Computed values

(001)-oriented Ba3Ca2N6Si2 surface (C2/c), Ba termination above N by r2SCAN → displacement of surface barium atoms away from the middle of the slab -0.11 Å
(101)-oriented Ba2HgS3 surface (Pnma), Ba termination above S, S and S by r²SCAN+rVV10 → displacement of surface barium atoms away from the middle of the slab -0.43 Å
(001)-oriented GeN2Zr4 surface (Cmcm), half a layer of ZrGe termination above Zr by r2SCAN → displacement of surface germanium atoms away from the middle of the slab -0.13 Å, displacement of surface zirconium atoms away from the middle of the slab -0.18 Å
(011)-oriented Al2S4Sn surface (Cccm), 2 S termination above Al by r2SCAN → displacement of surface sulfur atoms away from the middle of the slab 0.10 Å
(021)-oriented Ba2BiO6Zr surface (P-1), O termination above O and O by r2SCAN → displacement of surface oxygen atoms away from the middle of the slab -0.29 Å
(001)-oriented CuSi4Zr4 surface (C2/m), ZrSi termination above ZrSi and Cu by r2SCAN → displacement of surface zirconium atoms away from the middle of the slab -0.09 Å, displacement of surface silicon atoms away from the middle of the slab 0.07 Å
(001)-oriented O4SnZn2 surface (P4_122), half a layer of Zn termination above ZnSnO4 by r2SCAN → displacement of surface zinc atoms away from the middle of the slab -0.71 Å
(001)-oriented CuAu-type In0.5Ga0.5As surface, half a layer of Ga termination above As by r²SCAN+rVV10 → displacement of surface gallium atoms away from the middle of the slab -1.19 Å
(0001)-oriented Al4C6Hf3 surface (R-3m), Al termination above C by r2SCAN → displacement of surface aluminum atoms away from the middle of the slab -0.09 Å
(001)-oriented K2NiF4-type Ba2O4Ru surface (I4/mmm), O termination above Ba by r2SCAN → displacement of surface oxygen atoms away from the middle of the slab -0.03 Å
(100)-oriented CN2Zr8 surface (C2/m), Zr termination above Zr3N by r2SCAN → displacement of surface zirconium atoms away from the middle of the slab -0.06 Å
(110)-oriented Ni3Pt surface (Pmmm), Ni3Pt termination above Ni3Pt by r2SCAN → displacement of surface nickel atoms away from the middle of the slab -0.06 Å, displacement of surface platinum atoms away from the middle of the slab 0.04 Å
(110)-oriented BiKP2S7 surface (P2_1/c), S termination above S by r²SCAN+rVV10 → displacement of surface sulfur atoms away from the middle of the slab -0.03 Å
(010)-oriented O4TaTi surface (Cmmm), O termination above TiTaO2 by r2SCAN → displacement of surface oxygen atoms away from the middle of the slab 0.04 Å
(100)-oriented InLa3O3 surface (C2/m), O termination above In by r2SCAN → displacement of surface oxygen atoms away from the middle of the slab -0.25 Å
(110)-oriented CaO2SSn surface (P4mm), half a layer of O termination above CaSnS by r2SCAN → displacement of surface oxygen atoms away from the middle of the slab -0.13 Å
(010)-oriented Cu2SiTe3 surface (Cc), half a layer of Cu2Te2 termination above CuSiTe2 by r²SCAN+rVV10 → displacement of surface tellurium atoms away from the middle of the slab 0.29 Å, displacement of surface copper atoms away from the middle of the slab -0.72 Å
BPS4 (I222), (001) surface, ending in 2 S over BP by r²SCAN+rVV10 → displacement of surface sulfur atoms away from the middle of the slab 0.08 Å
(110)-oriented BiLaNi surface (F-43m), BiLaNi termination above BiLaNi by r2SCAN → displacement of surface lanthanum atoms away from the middle of the slab -0.02 Å, displacement of surface nickel atoms away from the middle of the slab -0.35 Å, displacement of surface bismuth atoms away from the middle of the slab 0.12 Å
(010)-oriented NiO10Te2V2 surface (P-1), Te termination above O by r²SCAN+U → displacement of surface tellurium atoms away from the middle of the slab -0.55 Å
(110)-oriented ordered Sn0.25Ge0.5Si0.25 surface (I-42d), Ge termination above SnSi by r2SCAN → displacement of surface germanium atoms away from the middle of the slab 0.36 Å
(0001)-oriented AlFe2 surface (P-3m1), half a layer of Al termination above Fe by r2SCAN → displacement of surface aluminum atoms away from the middle of the slab -0.12 Å
(100)-oriented BaPPt surface (P2_13), BaPt termination above P by r2SCAN → displacement of surface barium atoms away from the middle of the slab 0.14 Å, displacement of surface platinum atoms away from the middle of the slab -0.41 Å
(110)-oriented Ag5O4Si surface (Pnnm), 2 O (out of Ag2O2) termination above 2 Ag (out of Ag2O2) and Si by r2SCAN → displacement of surface oxygen atoms away from the middle of the slab -0.13 Å
(310)-oriented Mo5W4 surface (I4/mmm), W2Mo termination above 3 Mo by r2SCAN → displacement of surface tungsten atoms away from the middle of the slab -0.22 Å, displacement of surface molybdenum atoms away from the middle of the slab -0.20 Å
(110)-oriented Ag2O4SiZn surface (I-4), half a layer of AgZn termination above O by r2SCAN → displacement of surface silver atoms away from the middle of the slab -0.68 Å, displacement of surface zinc atoms away from the middle of the slab -1.11 Å
(0001)-oriented dolomite-type B2MgO6Sn surface, half a layer of Mg termination above BO3 by r2SCAN → displacement of surface magnesium atoms away from the middle of the slab -0.63 Å
kravtsovite (Ag2PdS), (110) facet, Ag termination above S, Ag and 2 Pd by r2SCAN → displacement of surface silver atoms away from the middle of the slab -0.36 Å
(110)-oriented GeLi surface (I4_1/a), Li termination above Ge by r2SCAN → displacement of surface lithium atoms away from the middle of the slab -0.08 Å
(001)-oriented Au2Ca5 surface (C2/c), CaAu termination above Ca by r2SCAN → displacement of surface gold atoms away from the middle of the slab -0.29 Å, displacement of surface calcium atoms away from the middle of the slab -0.08 Å
(011)-oriented Sb2Sc3Se surface (Immm), half a layer of Se termination above Sc by r2SCAN → displacement of surface selenium atoms away from the middle of the slab -0.09 Å
(01-12)-oriented C4Hf3Ta surface (R-3m), half a layer of C termination above half a layer of Hf, half a layer of C and HfTa by r2SCAN → displacement of surface carbon atoms away from the middle of the slab -0.22 Å